Computed values

According to r2SCAN and r2SCAN+rVV10, AgCSO3F3 in R-3 has a static relative permittivity of 4.5. At the r²SCAN level, Sr3Mg2Cu2As4 in P-3m1, trigonal (for T = 300 K) shows a median mean free path of heat carriers of 21 nm, a thermal-conductivity-weighted median phonon group velocity of 2.4 km/s and a median τ of heat-carrying phonons of 8.1 ps. According to r²SCAN, La2Zr2O5Se2 in I4/mmm, tetragonal (for T = 300 K) has a κph of 6.8 W/m-K, an isotopically pure lattice thermal conductivity of 6.9 W/m-K, a lattice thermal conductivity at a crystallite size of 100 nm of 4.5 W/m-K, a phonon thermal diffusivity of 3.6 mm²/s, an isochoric heat capacity per unit volume of 1.88 MJ/(m³ K) and a heat-capacity-weighted anharmonic linewidth (% of frequency) of 2.1. According to r²SCAN, BaAl4 in I4/mmm has an EPC constant λ of 0.31, a proportion of the total e-ph coupling strength λ carried by the three lowest-lying branches of 31 %, a superconducting Tc of 0.00 K, an anisotropic Tc of 0.00 K, an electronic heat capacity coefficient renormalised by electron-phonon coupling of 3.7 mJ/(K² mol of formula units) and a total density of states at EF (spin up + spin down) of 0.24 per eV per atom.